DFT results

DFT (r2SCAN) run on CdHg5Te6 (space group P3m1, No. 156), +1.6% uniaxial strain along [0001], other dimensions held finished: energy difference ΔE with respect to the unstrained lattice = 1.858 meV atom⁻¹, longitudinal stress in uniaxial tension (+) or compression (−) = 1.044 GPa
DFT (LDA) run on orthorhombic germanium(II) sulfide, -1.6% uniaxial strain along [001] (remark: doubtful: it relaxed to a cell whose proportions differ from the given one's by over 8%) finished: energy difference ΔE with respect to the unstrained lattice = 0.556 meV atom⁻¹, longitudinal stress in uniaxial tension (+) or compression (−) = -0.583 GPa
PET-MAD-S 1.6 (machine-learned potential) run on LaAg2Al2 (space group I4/mmm), -0.75% biaxial strain in the (110) plane (remark: doubtful: it relaxed to a cell whose proportions differ from the given one's by over 8%) finished: energy difference ΔE with respect to the unstrained lattice = 0.994 meV atom⁻¹, average in-plane normal stress (+ tensile, − compressive) = -0.906 GPa
DFT (r2SCAN) run on SrLi2SiTe4 (space group I-42m, No. 121), +2.4% biaxial strain in the (001) plane, other dimensions held finished: energy difference ΔE with respect to the unstrained lattice = 7.152 meV atom⁻¹, average in-plane normal stress (+ tensile, − compressive) = 1.471 GPa
DFT (LDA) run on Mg2SSe (space group R-3m), -2% biaxial strain in the (0001) plane finished: energy difference ΔE with respect to the unstrained lattice = 7.340 meV atom⁻¹, average in-plane normal stress (+ tensile, − compressive) = -3.282 GPa
hybrid DFT (HSE06) run on epsilon1-tricopper germanide (space group Pmmn, No. 59), +1.5% biaxial strain in the (001) plane (remark: doubtful) finished: energy difference ΔE with respect to the unstrained lattice = 3.225 meV atom⁻¹
DFT-PBEsol run on Pb2CdSnTe4 (space group R3m, No. 160), +2% uniaxial strain along [0001] finished: energy difference ΔE with respect to the unstrained lattice = 1.518 meV atom⁻¹, longitudinal stress in uniaxial tension (+) or compression (−) = 0.796 GPa
PET-OMat-S (machine-learned potential) run on Pd2Tl3 (space group P-3m1, No. 164), -1.6% biaxial strain in the (10-10) plane finished: energy difference ΔE with respect to the unstrained lattice = 2.597 meV atom⁻¹, average in-plane normal stress (+ tensile, − compressive) = -1.188 GPa
DFT (r2SCAN) run on Sc4Se3STe2 (space group C2, No. 5), -1% biaxial strain in the (010) plane finished: energy difference ΔE with respect to the unstrained lattice = 2.142 meV atom⁻¹, average in-plane normal stress (+ tensile, − compressive) = -1.311 GPa
DFT (r2SCAN) run on Sc2ZnSnO6 (space group R3, No. 146), +1% uniaxial strain along [0001] finished: energy difference ΔE with respect to the unstrained lattice = 0.685 meV atom⁻¹, longitudinal stress in uniaxial tension (+) or compression (−) = 1.900 GPa
DFT-PBEsol run on CsRbAgSb (space group Ama2, No. 40), +1.5% biaxial strain in the (001) plane finished: energy difference ΔE with respect to the unstrained lattice = 1.921 meV atom⁻¹, average in-plane normal stress (+ tensile, − compressive) = 0.522 GPa
SevenNet-l3i5 (machine-learned potential) run on ordered Sc0.5Al0.5N (space group Pmmn, No. 59), +1.5% uniaxial strain along [100] finished: energy difference ΔE with respect to the unstrained lattice = 2.556 meV atom⁻¹, longitudinal stress in uniaxial tension (+) or compression (−) = 5.369 GPa
PBEsol+SOC run on KIrS2 (space group R3m), +3% uniaxial strain along [0001], other dimensions held finished: energy difference ΔE with respect to the unstrained lattice = 5.090 meV atom⁻¹, longitudinal stress in uniaxial tension (+) or compression (−) = 2.669 GPa
HSE06+D3(BJ) run on ordered Hf0.5Ti0.5Se2 (space group P2/m, No. 10), -1% biaxial strain in the (100) plane finished: energy difference ΔE with respect to the unstrained lattice = 2.260 meV atom⁻¹, average in-plane normal stress (+ tensile, − compressive) = -1.624 GPa
DFT-PBEsol run on Cd4Hg2S4TeSe (space group P1), +4.5% biaxial strain in the (001) plane finished: energy difference ΔE with respect to the unstrained lattice = 27.45 meV atom⁻¹, average in-plane normal stress (+ tensile, − compressive) = 3.575 GPa
vdW-DF3-opt2 run on Cu3VS3Se (space group R3m, No. 160), +1.5% uniaxial strain along [11-20], other dimensions held finished: energy difference ΔE with respect to the unstrained lattice = 0.519 meV atom⁻¹, longitudinal stress in uniaxial tension (+) or compression (−) = 1.151 GPa
PET-OMat-S (machine-learned potential) run on MgCu2GeSe4 (space group I-42m, No. 121), +1.5% uniaxial strain along [001] finished: energy difference ΔE with respect to the unstrained lattice = 0.723 meV atom⁻¹, longitudinal stress in uniaxial tension (+) or compression (−) = 0.672 GPa
DFT (r2SCAN) run on cooperite (platinum monosulfide), +2.25% shear strain between [001] and [100] finished: energy difference ΔE with respect to the unstrained lattice = 0.850 meV atom⁻¹, shear stress = 0.647 GPa
SevenNet-l3i5 (machine-learned potential) run on monoclinic aluminium niobate, +1.5% uniaxial strain along [010] finished: energy difference ΔE with respect to the unstrained lattice = 1.938 meV atom⁻¹, longitudinal stress in uniaxial tension (+) or compression (−) = 3.384 GPa
GFN1-xTB (tight binding) run on fluorite-type CoSi2 (space group Fm-3m), +2% biaxial strain in the (111) plane, other dimensions held finished: energy difference ΔE with respect to the unstrained lattice = 12.56 meV atom⁻¹, average in-plane normal stress (+ tensile, − compressive) = 6.767 GPa
r²SCAN+rVV10 run on wurtzite carborundum, -1.5% biaxial strain in the (11-20) plane finished: energy difference ΔE with respect to the unstrained lattice = 8.711 meV atom⁻¹, average in-plane normal stress (+ tensile, − compressive) = -9.107 GPa
hybrid DFT (HSE06) run on In2Al5As4Bi3 (space group R3m, No. 160), +0.8% uniaxial strain along [1-100] finished: energy difference ΔE with respect to the unstrained lattice = 0.331 meV atom⁻¹, longitudinal stress in uniaxial tension (+) or compression (−) = 0.675 GPa
DFT-PBEsol run on double perovskite NaLa2TaO6, -2.4% biaxial strain in the (010) plane finished: energy difference ΔE with respect to the unstrained lattice = 8.521 meV atom⁻¹, average in-plane normal stress (+ tensile, − compressive) = -4.313 GPa
r²SCAN+rVV10 run on MgHgBeS3 (space group Imm2, No. 44), -4.5% biaxial strain in the (001) plane, other dimensions held finished: energy difference ΔE with respect to the unstrained lattice = 42.76 meV atom⁻¹, average in-plane normal stress (+ tensile, − compressive) = -8.071 GPa
DFT (r2SCAN) run on CsK2TlCl4 (space group P2/m, No. 10), +0.8% biaxial strain in the (001) plane finished: energy difference ΔE with respect to the unstrained lattice = 0.276 meV atom⁻¹, average in-plane normal stress (+ tensile, − compressive) = 0.159 GPa
PET-OMat-S (machine-learned potential) run on β-gallia, -1.2% biaxial strain in the (100) plane finished: energy difference ΔE with respect to the unstrained lattice = 2.245 meV atom⁻¹, average in-plane normal stress (+ tensile, − compressive) = -2.776 GPa
optPBE-vdW run on MgCdSTe (space group P3m1, No. 156), -0.5% uniaxial strain along [0001] finished: energy difference ΔE with respect to the unstrained lattice = 0.150 meV atom⁻¹, longitudinal stress in uniaxial tension (+) or compression (−) = -0.273 GPa
DFT-PBEsol run on ZrMnCoGe (space group F-43m), -3% biaxial strain in the (001) plane finished: energy difference ΔE with respect to the unstrained lattice = 27.77 meV atom⁻¹, average in-plane normal stress (+ tensile, − compressive) = -11.09 GPa
rigid-ion Morse (force field) run on SrCu2O2 (space group I41/amd, No. 141), -1% uniaxial strain along [001] (remark: doubtful: it relaxed to a cell whose proportions differ from the given one's by over 8%) finished: energy difference ΔE with respect to the unstrained lattice = 0.709 meV atom⁻¹, longitudinal stress in uniaxial tension (+) or compression (−) = -1.671 GPa
WC run on 2H-zinc(II) sulfide, -3% uniaxial strain along [1-100] finished: energy difference ΔE with respect to the unstrained lattice = 5.213 meV atom⁻¹, longitudinal stress in uniaxial tension (+) or compression (−) = -2.767 GPa
BLYP run on Ge2N2O (space group Cmc21), -2% uniaxial strain along [010] finished: energy difference ΔE with respect to the unstrained lattice = 2.375 meV atom⁻¹, longitudinal stress in uniaxial tension (+) or compression (−) = -2.524 GPa
PET-OMAD-S (machine-learned potential) run on Cd2Zn3S2Se3 (space group R3m), +2% biaxial strain in the (11-20) plane finished: energy difference ΔE with respect to the unstrained lattice = 6.152 meV atom⁻¹, average in-plane normal stress (+ tensile, − compressive) = 2.090 GPa